{"compound": "tetragonal AgBaMg (100) surface", "space_group": "No. 129", "system": "4.7 Å film", "method": "HSE12s", "calculated Eg [eV]": 0.00}
{"compound": "tetragonal Au3Ba2GeSn4", "space_group": "No. 115", "system": "neutral Sn vacancy (V_Sn) (site 2 of 3), 30-atom cell", "method": "HISS", "density of states N(E) averaged over approximately EF ± 0.4 eV [states/eV per atom]": 0.325}
{"compound": "monoclinic Co4GeNi4Si3", "space_group": "No. 6", "method": "PBEsol", "ΔEf [eV atom⁻¹]": -0.49}
{"compound": "CaSb", "space_group": "R3m", "system": "(11-20) surface, 9.7 Å film", "method": "HISS", "electron affinity [eV]": 3.62}
{"compound": "tetragonal Li8N2Te", "space_group": "No. 109", "system": "P at the Te position (P_Te), 1 in 4", "method": "HSE06", "remark": "doubtful", "cell spin magnetic moment [μ_B]": 0.265, "highest spin moment of any atom [μ_B]": 0.051}
{"compound": "NiPtTa4", "system": "(101) film, about 8 Å thick, with Pd for the outermost Ni", "method": "PBEsol", "calculated Eg [eV]": 0.00}
{"compound": "orthorhombic AlB2Cr2", "space_group": "No. 65", "method": "r2SCAN", "density of states N(E) averaged over approximately EF ± 0.4 eV [states/eV per atom]": 0.576}
{"compound": "monoclinic Ga2Mg3O8Sn", "space_group": "No. 8", "system": "neutral native Sn interstitial (Sn_i), 28-atom cell, from the pure elements", "method": "HSE06", "formation energy [eV]": 7.76}